Computed values

* zinc-blende GaAs (F-43m), Ga on As's site next to Si on As's site, in its lowest form at each charge: HSE06 hybrid DFT (remark: it may have changed its form) change in defect formation energy at -2% biaxial strain in the (001) plane, most favorable orientation, charge state -1, Fermi level at the VBM -192 meV
* zinc-blende ZnSe, selenium–zinc divacancy, ground-state configuration in each charge state: HSE06 hybrid DFT (remark: it may have changed its form; not checked against measurements) change in defect formation energy at -2% biaxial strain in the (001) plane, most favorable orientation, charge state +1, Fermi level at the VBM 0 meV